First-principles data

LiAuSb [P4/nmm, tetragonal] by LDA (remark: doubtful: it includes the strain energy of another functional's geometry) => energy relative to the F-43m order 126.3 meV/atom
BaSrHfZrO₆ [P4/nmm, tetragonal] by r²SCAN (remark: doubtful: it includes the strain energy of another functional's geometry) => energy relative to the F-43m order 0.504 meV/atom
InAlSb2 [P-4m2] by PBE (remark: doubtful: it includes the strain energy of another functional's geometry) => energy relative to the F-43m order -7.292 meV/atom
LiCuS [P-42m, tetragonal] by PBE0 (remark: doubtful: it includes the strain energy of another functional's geometry) => energy relative to the F-43m order 18.08 meV/atom
ZrNF [P4₂/mmc, tetragonal] by HSE06 (remark: doubtful: it includes the strain energy of another functional's geometry) => energy relative to the F-43m order 309.6 meV/atom
KEuHfNbO₆ [P4/nmm, tetragonal] by r²SCAN (remark: doubtful: it includes the strain energy of another functional's geometry) => energy relative to the F-43m order 15.08 meV/atom
NbNiSi [P4₂/mmc, tetragonal] by r²SCAN (remark: doubtful: it includes the strain energy of another functional's geometry) => energy relative to the F-43m order 312.4 meV/atom
MnPtAgPb [P-43m] by PBE (remark: doubtful: it includes the strain energy of another functional's geometry) => energy relative to the F-43m order 6.105 meV/atom